DFT results

Task: estimate the MACE-MPA-0 (machine-learned potential) result for cubic Laves phase Cr2Nb (+1.5% (001) biaxial strain).
Answer: total energy per atom referenced to zero strain 4.851 meV atom⁻¹ and half-trace of the in-plane stress tensor (compression negative) 3.666 GPa

Q: What does PET-OMAD-S (machine-learned potential) give for rhombohedral ordered In0.5Al0.5P0.75As0.25 (R3m, rhombohedral) (-1.5% (0001) biaxial strain)?
A: The lowest q = 0 optical phonon frequency ν_opt (minus sign if imaginary) is 35.89 cm^-1.

Task: estimate the GGA-PBEsol result for rhombohedral In5NAs3Sb (R3m, rhombohedral) (remark: without LO-TO splitting).
Answer: top zone-centre optical mode 494 cm^-1

Task: estimate the GGA-PBEsol result for MoPt5 (P-62m).
Answer: lowest q = 0 optical phonon frequency ν_opt (minus sign if imaginary) 77.76 cm^-1, e-ph resistivity at 300 K (I ∥ ab) 35.93 micro-ohm cm, ρc (phonon-limited, 300 K) 78.50 micro-ohm cm, total EPC strength λ 0.549 and electronic MFP λe (T = 300 K) 2.376 nm